Calculated properties

Zn5TeSe4 (I-4m2)
functional: G0W0 with spin-orbit coupling
calculated E_gap: 2.16 eV

Ra2PrInSe5 (Cmc21)
functional: r2SCAN+rVV10
remark: 4f moments left out
total magnetic moment per atom: 0.00 μB per atom